Computed values

Within r2SCAN, Y4Au2In5 (P2/m) is found to have a resistivity times mean free path along worst axis of 27.1 ×10⁻¹⁶ Ω m². Ru5Zr2MgSi2 (P4/mbm) was studied in r2SCAN, where its resistivity times mean free path along worst axis equals 32.9 ×10⁻¹⁶ Ω m². Within r2SCAN, GaPd3 (Cmcm) is found to have a resistivity times mean free path along worst axis of 15.0 ×10⁻¹⁶ Ω m². Cr2GaC (chromium gallium carbide) (R3m) was studied in r2SCAN, where its resistivity times mean free path along worst axis equals 48.2 ×10⁻¹⁶ Ω m². Ta2RhSi2 (C2/m) was studied in r2SCAN, where its resistivity times mean free path along worst axis equals 30.4 ×10⁻¹⁶ Ω m². Within r2SCAN, Sr4MgIn2 (R-3m) is found to have a resistivity times mean free path along worst axis of 44.9 ×10⁻¹⁶ Ω m². ScBa3Te2O9 (P-3m1) was studied in r2SCAN, where its resistivity times mean free path along worst axis equals 130 ×10⁻¹⁶ Ω m². RuZn4 (I4/m) was studied in r2SCAN, where its resistivity times mean free path along worst axis equals 24.1 ×10⁻¹⁶ Ω m² and its spin polarisation of current equals 23 %. Within r2SCAN, InBa (Cmmm) is found to have a resistivity times mean free path along worst axis of 55.5 ×10⁻¹⁶ Ω m². CuNi (Pmmn) was studied in r2SCAN, where its resistivity times mean free path along worst axis equals 10.8 ×10⁻¹⁶ Ω m². Within r2SCAN, YSc3As4 (Cmmm) is found to have a resistivity times mean free path along worst axis of 71.9 ×10⁻¹⁶ Ω m². Mn8NbZr3 (Cm) was studied in r2SCAN, where its resistivity times mean free path along worst axis equals 28.1 ×10⁻¹⁶ Ω m² and its spin polarisation of current equals 11 %. Within r2SCAN, Sn4Zn4Ca3 (Immm) is found to have a resistivity times mean free path along worst axis of 89.5 ×10⁻¹⁶ Ω m². Within r2SCAN, RhMgSc (I4mm) is found to have a resistivity times mean free path along worst axis of 72.4 ×10⁻¹⁶ Ω m². Within r2SCAN+U, InNiCuF6 (P-31c) is found to have a resistivity times mean free path along worst axis of 266 ×10⁻¹⁶ Ω m². Within r2SCAN, ZrTa5Nb4 (P4/mmm) is found to have a resistivity times mean free path along worst axis of 14.4 ×10⁻¹⁶ Ω m². La4AsTeSe2 (P2/m) was studied in r2SCAN+rVV10, where its resistivity times mean free path along worst axis equals 29.2 ×10⁻¹⁶ Ω m². AuLuGe (P6_3mc) was studied in r2SCAN, where its resistivity times mean free path along worst axis equals 198 ×10⁻¹⁶ Ω m². Within r2SCAN, Y2TaPd9 (P4/mmm) is found to have a resistivity times mean free path along worst axis of 41.7 ×10⁻¹⁶ Ω m². Cr2In2MnS6 (C2/m) was studied in r2SCAN, where its resistivity times mean free path along worst axis equals 424 ×10⁻¹⁶ Ω m². HfRh2Ge (Cmcm) was studied in r2SCAN, where its resistivity times mean free path along worst axis equals 26.2 ×10⁻¹⁶ Ω m². MgBi2Ra3O9 (P-3m1) was studied in r2SCAN, where its resistivity times mean free path along worst axis equals 696 ×10⁻¹⁶ Ω m². CaBa8 (I4/mmm) was studied in r2SCAN, where its resistivity times mean free path along worst axis equals 60.2 ×10⁻¹⁶ Ω m² and its spin polarisation of current equals 42 %. PtScSi2 (Cmcm) was studied in r2SCAN, where its resistivity times mean free path along worst axis equals 33.8 ×10⁻¹⁶ Ω m².